Calculated properties

r2SCAN with HSE06 band edges predicts that Rh_{Te} in α-TeO2 (space group P41212) (at the chemical-potential limit giving the lowest formation energy, Δμ(Rh) = -0.32 eV, Δμ(Te) = -0.61 eV (elemental references)) (remark: not checked against measurements) has a formation energy at the VBM for charge state -2 of 6.54 eV, a formation energy at the VBM for charge state -3 of 9.41 eV, a formation energy at the VBM for charge state -4 of 13.39 eV and a formation energy (EF = Eg/2) of 1.93 eV. HISS gives a C dangling bond (backed by three C, a C on a Si site of the top layer) with added CH3 near the interface of SiO2 on the polar faces of 4H-SiC (model 4) (depth 1.1 Å in the 4H-SiC, SiO2 on Si-face (0001), interface 1) (remark: one site in one model; the site was built around H, so may be tight; a lower structure may be missing; its depth differs with its charge; not checked against measurements) a passivation reaction energy (negative if exothermic) exchanging atoms with graphite and H2 molecules (Fermi level at mid-gap of 4H-SiC) of -1.80 eV and a passivation reaction energy (negative if exothermic) from CH4, releasing 1/2 H2, Fermi level at mid-gap of 4H-SiC of -0.35 eV. r2SCAN+rVV10 predicts that GeCl4 adsorbed on Si(111)-(1×1)-H with monolayer H termination of the top Si atoms (coverage 0.87 × 10¹⁴ cm⁻², molecular state) has a surface preparation energy (distortion to the adsorption geometry) of 0.00 eV, a distortion energy of the adsorbate, E_dist,ads of 0.00 eV, an E_int between the deformed adsorbate and surface of -0.28 eV, a nonlocal vdW term of the adsorption energy of -0.23 eV, a zero-point energy change upon adsorption (ΔZPE) of 0.01 eV and a maximum adsorbate vibrational wavenumber (harmonic approximation) of 450 cm-1. r2SCAN on HSE06 geometries predicts that a Mg_{Hf}-Ta_{Hf} pair in ordered Hf0.5Zr0.5O2 (space group Pc) (polar orthorhombic phase, Hf and Zr in alternate (001) planes, charge 0, spin 1/2, about C1 symmetry, nucleus: Zr with 7 O at 2.02 to 2.28 Å, 2.28 Å from the atom with the most spin) (remark: the isotropic part lacks core polarization; in a test radical the isotropic part was over 25% off the all-electron value) has a ⁹¹Zr dipolar hyperfine term T (A∥ = a_iso + 2T) of -0.20 MHz. r2SCAN+rVV10 gives the ligand transfer Cl* + Zn(C2H5)2 → C2H5* + ZnCl(C2H5), which hands C2H5 to a top Cu atom (originally bonded to 3 Cl) on (110) CuCl surface (A = 1.60 nm² per surface cell) (remark: the saddle may be that of another motion; the whole slab distorted, so it may not be the real surface) a Bader atomic charge of the reacting copper atom in the transition-state structure of 0.39 e, a Bader atomic charge of the reacting chlorine atom in the transition-state structure of -0.61 e, a Bader atomic charge of the reacting zinc atom in the transition-state structure of 0.94 e and a Bader atomic charge of the reacting carbon atom in the transition-state structure of -0.23 e. ωB97M-V//r2SCAN+rVV10 gives the reaction O-Sb(NMe2)2* + H2O + H2O → O-Sb(NMe2)(OH)* + HNMe2 + H2O (co-reactant's ligand exchange; following O-H* + Sb(NMe2)3 → O-Sb(NMe2)2* + HNMe2; the grafted Sb is bonded to one O of the surface) on α-cristobalite SiO2(101) surface with a single-silanol density of 4.9 nm⁻² (lateral cell area of 1.63 nm²) (remark: not checked against measurements) a binding energy of both co-adsorbed molecules before reaction, negative if bound of -1.07 eV, an E_rxn (separated products vs. separated reactants) of -0.15 eV, an overall reaction energy at the best site found, separated reactants to separated products of -0.36 eV, a reaction energy ΔE, separated reactants → adsorbed products (before desorption) of -1.03 eV and a desorption energy E_des of both volatile products of 0.88 eV. r2SCAN+rVV10 predicts that one In atom on free-standing pristine monolayer h-BN, at 6% biaxial tension (where it lands) has a QB(In) of 0.13 e, a local magnetic moment on the In atom from Hirshfeld partitioning of 0.70 μB, a total spin moment of the cell of 1 μB, a shortest In–N distance d_min of 2.82 Å and a shortest In–B distance d_min of 3.08 Å. HSE06 gives Ar_{i} in zinc-blende InP (in the energetically most favorable arrangement on its migration route) (remark: a rival form or path lies close; the same calculation in r2SCAN missed its lab check) a relaxation volume in charge state 0 of 25.0 Å³. optB88-vdW//rev-vdW-DF2 gives the reaction Ni(iPr-dad)2* → Ni(CH3CH(CH3)NCHCHNC(CH3)CH3)(iPr-dad)* + H* on Ni/Si-terminated NiSi(111) precovered with 2.6 H per nm² (1.54 nm² cell, iPr-dad: 1,4-diisopropyl-1,4-diazabutadiene) (remark: the same calculation in rev-vdW-DF2 missed its lab check on clean surfaces' barriers; any barrier to entering the layer is left out) an ETS − E(gas-phase reactant) of -1.09 eV. r2SCAN predicts that F on O's site next to interstitial H in alpha-SnO (space group P4/nmm) (charge +2, C1 symmetry, atom: the defect's H, with 1 O as neighbours) has an Einstein wavenumber ν̃_E in the stiffest direction with the remaining atoms held fixed of 3242 cm-1, a single-atom vibrational frequency along the axis of intermediate stiffness with all other atoms frozen of 986 cm-1 and a lowest vibrational wavenumber from the single-atom partial Hessian (all other atoms frozen) of 786 cm-1. ωB97X-D3(BJ) gives the reactant complex of the gas-phase protolysis Ir(acac)(cod) + H2O2 → Ir(OOH)(cod) + Hacac (singlet; Hacac: acetylacetone (enol), acac: acetylacetonate, cod: 1,5-cyclooctadiene) an interatomic distance R(Ir-O) for the bond cleaved during the reaction of 2.05 Å, an Ir-O MBO (bond broken on reaction) of 0.91, an interatomic distance R(H-O) for the bond cleaved during the reaction of 0.98 Å, a H-O MBO (bond broken on reaction) of 0.86, a r(Ir–O) for the bond made in the reaction of 3.31 Å and an Ir-O MBO (bond formed on reaction) of 0.08. HSE06-D3(BJ)//r2SCAN+rVV10 gives the reaction Sb(CH3)3(g) → Sb(CH3)2* + CH3* (dissociative adsorption) at two atoms of one trimer (bare As and bare As) on clean (2×2)-reconstructed GaAs(111)B surface (lateral cell area of 1.66 nm²) (remark: r2SCAN+rVV10 missed its lab check on barriers; a lower path may exist) a surface reaction barrier from the adsorbed reactant, E_act of 2.68 eV, an apparent activation energy (TS relative to the separated reactants) of 1.85 eV and an energetic span of the reaction path (largest rise from any state to a later one) of 2.68 eV.